## Zn2CaAs2 [P-3m1, No. 164], elements: metals
r²SCAN results
minimum swap energy ΔE_swap over pairs of unlike atoms: 2.69 eV

## Zr2Fe3Ge [P63/mmc]
r²SCAN results
minimum swap energy ΔE_swap over pairs of unlike atoms: 0.84 eV

## ZnCu2SiSe2S2 [Pc, No. 7], elements: metals
r²SCAN results
minimum swap energy ΔE_swap over pairs of unlike atoms: 0.22 eV

## BeCu2SiTe4 [I-4, No. 82], elements: metals
r²SCAN results
minimum swap energy ΔE_swap over pairs of unlike atoms: 0.36 eV

## IrV6Si [Pm-3, No. 200]
r²SCAN results
minimum swap energy ΔE_swap over pairs of unlike atoms: -0.50 eV

## Al5Mn2 [P63/mmc, No. 194]
r²SCAN results
minimum swap energy ΔE_swap over pairs of unlike atoms: 1.31 eV

## BeZnTe2 [I-42d, No. 122], elements: metals
r2SCAN+rVV10 results
minimum swap energy ΔE_swap over pairs of unlike atoms: 0.13 eV

## Si2Te [Cmcm]
r2SCAN+rVV10 results
minimum swap energy ΔE_swap over pairs of unlike atoms: 2.62 eV

## Cu9BaGe4 [I4/mcm, No. 140]
r²SCAN results
minimum swap energy ΔE_swap over pairs of unlike atoms: 0.66 eV

## Fe3NaO5 [Pnnm, No. 58]
r2SCAN+U results
minimum swap energy ΔE_swap over pairs of unlike atoms: 2.06 eV

## Co3Fe3Ge2 [Pmmm, No. 47]
r²SCAN results
minimum swap energy ΔE_swap over pairs of unlike atoms: -0.20 eV

## GaAg2BSe4 [I-4, No. 82]
r2SCAN+rVV10 results
minimum swap energy ΔE_swap over pairs of unlike atoms: 0.38 eV